DFT results

[r2SCAN+rVV10] FePt(100) on a LaTaO4(001) substrate (remark: this method failed a lab check: work of separation): work of separation per unit area = 1.22 J/m2
[r2SCAN+rVV10] CdZnTe2(100) [zincblende (110)] on a Zn2SnO4(100) [spinel (110)] substrate: work of separation per unit area = 0.889 J/m2, closest atomic contact across the interface = 1.94 Å, interface dipole potential = 0.230 eV
[r2SCAN+rVV10 with HSE06 band edges] Ir(111) on top of Na2S(111) (remark: this method failed a lab check: a barrier's change between two metals on one substrate): E_c − E_F at the interface = 2.34 eV, E_F − E_v at the interface = 1.24 eV
[r2SCAN+rVV10 with HSE06 band edges] P42/nmc ZrO2(001) on C2/c SrSiO3(11-1): valence band offset ΔE_v (positive if lower in SrSiO3) = 0.130 eV, conduction band offset ΔE_c (positive if lower in SrSiO3) = -0.635 eV
[r2SCAN+rVV10] I41md TaP(001) on R-3m ScAlCO(01-12): closest atomic contact across the interface = 2.16 Å, interface dipole potential = 1.45 eV
[r2SCAN+rVV10 with HSE06 band edges] InGaN2(100) [wurtzite (11-20)]/SrTiO3(110) heterojunction: valence band offset ΔE_v (positive if lower in SrTiO3) = 1.71 eV, conduction band offset ΔE_c (positive if lower in SrTiO3) = -0.0291 eV
[r2SCAN+rVV10] Pm-3m ErMg(100) on I4/mmm Sr2TiO4(001): closest atomic contact across the interface = 2.11 Å, interface dipole potential = 1.84 eV
[r2SCAN+rVV10] KPrTe2(10-14) on a Si(110) substrate: work of separation per unit area = 0.748 J/m2, closest atomic contact across the interface = 2.58 Å, interface dipole potential = -0.927 eV
[r2SCAN+rVV10 with HSE06 band edges] ScNiSb(100)/GaSb(100) heterojunction, lattice match 2: valence band offset ΔE_v (positive if lower in GaSb) = -0.0885 eV, conduction band offset ΔE_c (positive if lower in GaSb) = -0.343 eV
[r2SCAN+rVV10] RbDyS2(10-14) on a tetragonal PbTiO3(210) substrate: closest atomic contact across the interface = 2.24 Å, interface dipole potential = -0.603 eV
[an optimally tuned hybrid (PBE-based)] orthorhombic ZnGeN2 (Pna21): tuned fraction of short-range exact exchange = 22.3 %, quadratic spread of the Wannier function used to tune the functional = 1.44 Å²
[DFT (r2SCAN)] a-ZrO2 covered by W3Ru (remark: a learned potential made the glass; this method failed a lab check: effective work function on HfO₂): gate electrode EWF = 4.13 eV
[r2SCAN+rVV10 with HSE06 band edges] InSe(0001) (P63/mmc)/trigonal La2O3(0001) heterojunction, lattice match 3: valence band offset ΔE_v (positive if lower in La2O3) = 0.752 eV, conduction band offset ΔE_c (positive if lower in La2O3) = -3.40 eV
[r2SCAN+rVV10 with HSE06 band edges] TiGe2(010) on top of Al5C3N(0001) (remark: this method failed a lab check: a barrier's change between two metals on one substrate): E_c − E_F at the interface = 1.07 eV, E_F − E_v at the interface = 1.23 eV
[HSE06 with r2SCAN's spin-orbit shift] WS2 on GeSe: computed band gap E_g of GeSe = 1.82 eV, computed band gap E_g of WS2 = 2.04 eV
[r2SCAN+rVV10 with HSE06 band edges] FeCo(110) on top of OsSb2(010) (remark: this method failed a lab check: a barrier's change between two metals on one substrate): E_c − E_F at the interface = 0.0175 eV, E_F − E_v at the interface = 0.867 eV
[r2SCAN+rVV10 with HSE06 band edges] Lu2O3(100)/AgTaF6(001) heterojunction: valence band offset ΔE_v (positive if lower in AgTaF6) = 1.37 eV, conduction band offset ΔE_c (positive if lower in AgTaF6) = 1.89 eV
[r2SCAN+rVV10] KBiS2(10-14) on a hexagonal MoTe2(0001) substrate: work of separation per unit area = 0.330 J/m2, closest atomic contact across the interface = 3.61 Å, interface dipole potential = -0.316 eV
[r2SCAN+rVV10] Ag(100) on a Cu2SiS3(010) substrate (remark: this method failed a lab check: work of separation): work of separation per unit area = 1.08 J/m2
[r2SCAN+rVV10] ThTe(110) on a cubic GeTe(100) substrate (remark: this method failed a lab check: work of separation): work of separation per unit area = 1.22 J/m2
[r2SCAN+rVV10 with HSE06 band edges] Mo(110) on top of AlSb(110) (remark: this method failed a lab check: a barrier's change between two metals on one substrate): E_c − E_F at the interface = 0.688 eV, E_F − E_v at the interface = 0.866 eV
[r2SCAN+rVV10] R-3m Bi(01-12) on Fddd RuGa2(010), fit 2 (remark: this method failed a lab check: work of separation): work of separation per unit area = 1.68 J/m2
[r2SCAN+rVV10] ErMg(100) on a Cu2HgSiS4(010) substrate: closest atomic contact across the interface = 2.44 Å, interface dipole potential = -1.74 eV
[DFT (r2SCAN)] a-ZrO2 covered by Ru3Tl (remark: a learned potential made the glass; this method failed a lab check: effective work function on HfO₂): gate electrode EWF = 4.27 eV
[r2SCAN+rVV10 with HSE06 band edges] ThS2(011)/Ge(110) heterojunction: valence band offset ΔE_v (positive if lower in Ge) = -1.85 eV, conduction band offset ΔE_c (positive if lower in Ge) = -0.877 eV
[r2SCAN+rVV10] SrMg2Bi2(0001) on a NaYS2(0001) substrate: work of separation per unit area = 0.532 J/m2, closest atomic contact across the interface = 2.81 Å, interface dipole potential = 2.09 eV
[r2SCAN+rVV10] TiS3(101) on a Bi2O2Se(101) substrate, lattice match 2: work of separation per unit area = 0.308 J/m2, closest atomic contact across the interface = 3.02 Å, interface dipole potential = 0.473 eV
[r2SCAN+rVV10 with HSE06 band edges] Pnma SrGd2O4(100) on Fd-3m Ge(111), fit 3 (remark: 4f levels left out): valence band offset ΔE_v (positive if lower in Ge) = -2.74 eV, conduction band offset ΔE_c (positive if lower in Ge) = 1.67 eV
[HSE06 + SOC] In0.125Al0.0625Ga0.8125As/Al0.4375Ga0.5625As0.75Sb0.25, (001) orientation, at the in-plane lattice constant of GaAs: conduction band offset ΔE_c (positive if lower in In0.125Al0.0625Ga0.8125As) = 0.414 eV, valence band offset ΔE_v (positive if lower in Al0.4375Ga0.5625As0.75Sb0.25) = -0.149 eV, computed band gap E_g of In0.125Al0.0625Ga0.8125As = 1.19 eV, computed band gap E_g of Al0.4375Ga0.5625As0.75Sb0.25 = 1.45 eV
[r2SCAN+rVV10] Sc3InN(100) on a Sr4As2O(001) substrate (remark: this method failed a lab check: work of separation): work of separation per unit area = 0.792 J/m2
[r2SCAN+rVV10] Ag(111) on a Rb2O(111) substrate (remark: this method failed a lab check: work of separation): work of separation per unit area = 0.504 J/m2
[r2SCAN+rVV10 with HSE06 band edges] RbTmO2(0001)/tetragonal GeO2(100) heterojunction, lattice match 2 (remark: 4f levels left out): valence band offset ΔE_v (positive if lower in GeO2) = 3.30 eV, conduction band offset ΔE_c (positive if lower in GeO2) = 4.67 eV